First-principles data

Crystal	Symmetry	Functional	Remark	ΔH_mix relative to BaO (Fm-3m) and CaO (Fm-3m) [meV atom⁻¹]
tetragonal ordered Ba0.5Ca0.5O	P4/mmm	PBEsol+D3(BJ)	doubtful: it includes the strain energy of another functional's geometry	209.9
cubic ordered Ba0.25Ca0.75O	Pm-3m	DFT (r2SCAN)	doubtful: two programs disagree under PBEsol	178.8